First-principles data

According to r2SCAN, a single interstitial Na atom in a-SrTiO3 (q = +1, mean over supercells) (remark: not checked against measurements; a learned potential made the glass) has a barrier to migrate 10 Å from its lowest site of 1.65 eV.

According to PBEsol ΔSCF on r2SCAN+rVV10 geometries, a Hf atom (in C6H18HfN3; bonded to 3 N, and to O of the surface) of the adsorbed product of the step O-H* + Hf(NMe2)4 → O-Hf(NMe2)3* + HNMe2 on Ge(100)-(2×1) with every dimer capped by one OH and one H, the OH groups aligned on one side of the row (surface coverage 0.78 nm⁻²) (remark: not checked against measurements; the product may have lower forms; less sure for a transition metal in a compound) has a core-level Hf 4f7/2 binding-energy shift (relative to Hf bonded to 4 N in gaseous Hf(NMe2)4) of -0.32 eV.

According to PBEsol ΔSCF on r2SCAN+rVV10 geometries, an S atom (bonded to 2 H, and to Ir of the surface) of intact adsorbed H2S on bare Ir(111) (coverage 0.98 per nm²) (remark: at best metastable, as a reacted form is lower) has a core-level S 2p3/2 binding energy (from the Fermi level, calibrated to one measured line) of 163.85 eV.

At the r2SCAN+rVV10 level, aluminum-doped Hf0.5Zr0.5O2 in the polar Pca2_1 phase, Al on 6.25% of cation sites with compensating V_O on 1.56% of O sites ((001) film, -2% biaxial strain, one Hf15Zr15Al2O63 SQS, lowest-barrier unconstrained switching path found, 32 f.u.) (remark: not checked against measurements) shows a switching barrier of 33.0 meV per formula unit.